{"compound": "trigonal Pt₃Hg₂", "space_group": "P3̄m1, no. 164", "method": "MS0", "E_f [eV atom⁻¹]": 0.2}
{"compound": "NaGaGeSeS3", "space_group": "P1", "method": "PET-OMat-S+D3(BJ) (machine-learned potential)", "E_f [eV atom⁻¹]": -0.7}
{"compound": "hexagonal AgZr₃", "space_group": "P6̄m2, no. 187", "method": "DFT (LDA)", "E_f [eV atom⁻¹]": 0.0}
{"compound": "Ba3Sb2S4Te2", "space_group": "R-3m", "method": "hybrid DFT (HSE06)", "remark": "doubtful: it includes the strain energy of another functional's geometry", "E_f [eV atom⁻¹]": -1.3}